InGaAlP3 (space group Imm2), on the lattice of InGaAlAs3 by DFT-PBEsol → harmonic mean of the directional hole effective masses 0.163 m_0
HfO₄Zr (space group I4₁/a, No. 88) by DFT-PBE (remark: doubtful) → smallest separation between any zirconium atom and another atom 2.061 angstrom
HfO₆PbTi₂ (space group P4/mmm, No. 123) by DFT-PBE → elastic constant C44 18.00 GPa, Hill-averaged Poisson ratio 0.407, longitudinal wave speed cL in a polycrystal 5.025 km/s, isotropic aggregate VS 1.989 km/s, Debye characteristic temperature from elastic data 294.8 K
Mn₃O₁₀P₂ (space group P2₁/c, No. 14) by PBE+U → unit-cell parameter a 6.282 angstrom, unit cell dimension b 7.790 angstrom, c-axis lattice parameter 7.266 angstrom, lattice angle β of the conventional cell 91.10 deg